First-principles data

Ag at an Ni site in a-Ni<sub>50</sub>Zr<sub>50</sub>, mean across local environments, one per site
functional: PBEsol on r2SCAN geometries
remark: the same calculation in r2SCAN missed its lab check; a learned potential made the glass; only 1 site gave a value; sites were chosen for an easy hop of the host's atom
activation energy of the vacancy hop relative to Ni's own (barrier difference less binding): -0.15 eV

Ge on Ni's site in amorphous Ni50Ta50, mean over sites
functional: r2SCAN
remark: this method missed its lab check; a learned potential made the glass; only 2 sites gave a value; sites were chosen for an easy hop of the host's atom
activation energy of the vacancy hop relative to Ni's own (barrier difference less binding): -0.34 eV

B at an Ni site in a-Ni<sub>50</sub>Ta<sub>50</sub>, mean across local environments, one per site
functional: RPBE on r2SCAN geometries
remark: the same calculation in r2SCAN missed its lab check; a learned potential made the glass; only 2 sites gave a value; sites were chosen for an easy hop of the host's atom
activation energy of the vacancy hop relative to Ni's own (barrier difference less binding): -0.50 eV